| Crystal | Space group | Case | Method | Remark | Result |
|---|---|---|---|---|---|
| Cu | Fm-3m, no. 225 | CTB on (111), compressed by 3% perpendicular to the plane, with the work term for that constant stress included | RPBE on r2SCAN geometries | not checked against measurements | fault energy 26.0 mJ/m² |
| CH<sub>2</sub>C(C)CHCHC on the Sc/Si-terminated ScSi(010) surface (c < a < b setting) | - | - | r2SCAN+rVV10//rev-vdW-DF2 | the same calculation in rev-vdW-DF2 missed its lab check | formation energy (against CH4(g) and H2(g)) 7.57 eV |
| a-InGaZnO<sub>4</sub> cooled at a rate of 270 × 10¹² K/s | - | Zn atom (bonded to 3 O; to 4 O without the defect; 3.75 Å from the defect) at an O vacancy (charge 0; the missing O was bonded to 1 In, 1 Ga and 1 Zn; nearest metals Zn at 1.3 Å, Ga at 2.0 Å, In at 2.4 Å, Ga at 3.2 Å and Ga at 3.5 Å) | HSE06 on r2SCAN geometries | such values missed their lab check; a learned potential made the glass | quadrupole coupling C_Q of ⁶⁷Zn 43.4 MHz |
| polar orthorhombic (Pca21) Hf0.5Zr0.5O2 with Ca on 9.38% of the cation sites and compensating vacancies on 4.69% of the O sites | - | stress-free, one quasi-random Zr15Hf14Ca3O61 cell, single domain, axis 1 the long one and 3 along the polarization as counted from fluorite | r2SCAN | not checked against measurements; the polar phase is strongly distorted; a more distorted form of the stress-free polar phase is lower | piezoelectric constant d33,f of a clamped film (along c) -2.08 pm/V |
| Ni in place of one W atom 1.2 Å below the Si-terminated tetragonal WSi2(112) surface | - | - | BEEF-vdW on rescaled rev-vdW-DF2 geometries | the same calculation in rev-vdW-DF2 missed its lab check on pure metals | substitution energy (Ni taken from ferromagnetic solid Ni, W returned to solid W) 0.68 eV; segregation energy (from the like site 5.1 Å deep, negative if this site is favored) -0.69 eV |
| α-quartz SiO<sub>2</sub> | - | complex of P at the Si position and a vacancy on the Si sublattice, charge 0, spin 1/2, about C1 symmetry, nucleus: Si with 4 O at 1.61 to 1.62 Å, 3.11 Å from the atom with the most spin | DD-PBE0 on HSE06 geometries | - | net spin on the atom (in its Voronoi cell) 0.000 electrons |
| gaseous InH(NH3) | - | name: amminehydridoindium | ωB97M-V//ωB97X-D3(BJ) | - | ground-state spin multiplicity 1 |
| reactant complex of the gas-phase oxidative addition Rh(MeCp) + HCl → RhH(MeCp)Cl | - | multiplicity = 3 | ωB97M-V//ωB97X-D3(BJ) | not checked against measurements | enthalpy at 298 K relative to the separated reactants -45.6 kJ/mol |
| CHNH_ad → CNH_ad + H_ad on IrSi (011) (Si-terminated, axes b < a < c) | - | - | harmonic transition-state theory on r2SCAN+rVV10//rev-vdW-DF2 | the same calculation in rev-vdW-DF2 missed its lab check on barriers | log10 of the forward rate constant in s⁻¹ (200 °C) 0.8; log10 of the forward rate constant in s⁻¹ (300 °C) 3.0; log10 of the forward rate constant in s⁻¹ (400 °C) 4.5; log10 of the backward rate constant in s⁻¹ (300 °C, per site at unit coverages) 6.0 |
| non-crystalline HfO<sub>2</sub> with 6.7 surface OH groups per square nanometer | - | PH3 adsorbed, 1.19 nm² supercell, gas pressure 10 Pa | transition-state theory on r2SCAN+rVV10 | not checked against measurements; one patch of a glass that a learned potential made | log10 of the equilibrium fractional coverage by the intact molecule, ignoring reactions (250 °C) -5.8 |
| Ce-doped t-HfO<sub>2</sub> (P42/nmc, 6.25% Ce on cation sites) | - | epitaxially strained to the (001) plane of the polar phase at +2% biaxial strain, in its own lowest-energy orientation, single Hf<sub>30</sub>Ce<sub>2</sub>O<sub>64</sub> SQS | r2SCAN+rVV10 | not checked against measurements; the tetragonal cell is distorted, and is tetragonal only on average | shortest edge of the pseudocubic cell 5.126 Å; middle edge of the pseudocubic cell 5.147 Å; longest edge of the pseudocubic cell 5.357 Å |
| gaseous IrHCl | - | name: chlorohydridoiridium | PBE0-D3(BJ)//ωB97X-D3(BJ) | not checked against measurements | vertical ionization energy 9.08 eV; adiabatic ionization energy 8.97 eV; adiabatic electron affinity 2.60 eV; anion vertical detachment energy 2.91 eV |
| clean Si(100)-p(2×2) with buckled dimers | - | O atom (bonded to C, and to Si of the surface; O-C 1.20 Å, O-surface Si 1.95 Å) of intact adsorbed W(CO)6, adsorbate coverage of 0.85 per nm² | HSE06 ΔSCF on r2SCAN+rVV10 geometries | its lab check passed, but had no case like this; at best metastable, as a reacted form is lower; less sure, as electrons probably drifted into a level that the hole pulls down | core-level O 1s binding energy (from the vacuum level of the adsorbate-free surface, calibrated to one measured line) 538.63 eV |
| the gas-phase dissociative ionization e⁻ + MoH → Mo⁺ + H + 2 e⁻ | - | - | CCSD(T)//ωB97X-D3(BJ) | not checked against measurements | thermochemical threshold energy at 0 K 9.41 eV |
| gas-phase reaction e + RuF3(NH2) → NH2⁺ + RuF3 + 2e | - | - | B2GP-PLYP-D3(BJ)//ωB97X-D3(BJ) | not checked against measurements; a ground state's spin is unsure | thermochemical threshold energy at 0 K 13.48 eV |
| Ru | P6<sub>3</sub>/mmc, no. 194 | exchange of a solute Ti atom with a neighboring Ru vacancy, 2.64 Å hop along (0.33, 0.67, 0.5) in fractional coordinates | LAK + a wind-force scattering model | the same calculation in r2SCAN missed its lab check; its sign is often wrong in transition metals | electron-wind coefficient K, the wind's effective charge times the resistivity (negative if pushed along the electron flow) (current along the jump) 92 μΩ cm |